First-principles data

Cu3ScAl2Se6 in C2, monoclinic was studied in rVV10, where its electron effective mass equals 0.45 electron masses.

C7H5As in Pc, monoclinic was studied in HSE06+D3, where its electron effective mass equals 2.02 electron masses.

Within AM05, K2BaPb2Te4 in C2/m, monoclinic is found to have an electron effective mass of 0.19 electron masses.

ordered RbCd0.5Zn0.5F3 in Fm-3m, cubic was studied in HLE16, where its electron effective mass equals 0.58 electron masses.